DFT results

Fe$_{4}$B$_{3}$ (iron boride) (C2/c), (001) slab, 3.7 Å slab by DFT (LDA) → net spin moment 1.01 μB per atom
Rb2PtH6 (Fm-3m), Cs substituting for Rb, 1 in 16 by hybrid DFT (HSE06) → theoretical maximum bandgap in the neighbourhood of the Fermi energy 5.049 eV, theoretical energy separation between the highest filled and lowest empty states 5.049 eV
ZrBrCl (P2$_{1}$/m), two-dimensional crystal, 1-layer-thick film by HSE06+BSE → exciton binding energy (lowest direct state) 0.630 eV, optical gap (lowest bright exciton) 0.730 eV
La$_{2}$Ni$_{2}$GeAs (P-6m2), Ce at the La position (CeLa), site fraction 1/8 by DFT (r2SCAN) → D(E) averaged from about 0.4 eV below to about 0.4 eV above E$_{F}$ 0.875 states/eV per atom
Nb$_{3}$B$_{2}$ (niobium boride) (P4/mbm), Ti at the Nb position (TiNb) (6-fold site), site fraction 1/18 by DFT (r2SCAN) → lattice parameter a 6.199 Å, cell parameter along the c axis 3.288 Å, mean dopant-site bond length (CN = 6) 2.455 Å, relative change in mean atomic volume -0.404 %
YNiZn$_{3}$ intermetallic (P2$_{1}$/m) by HSE12s → theoretical electronic band gap 0.00 eV
CaScCuS$_{3}$ (calcium scandium copper sulfide) (Cmcm), Y at the Sc position (YSc), site fraction 1/6 by DFT (PBEsol) → substitution energy E$_{sub}$ -0.36 eV
LiMnF$_{4}$ (lithium manganese fluoride) (P2$_{1}$/c), (110) slab, 8.5 Å slab by PBEsol+DMFT → highest long-lived on-site d-electron moment in the paramagnetic (PM) phase 3.926 μ_B, largest unscreened (instantaneous) d-shell local moment 3.976 μ_B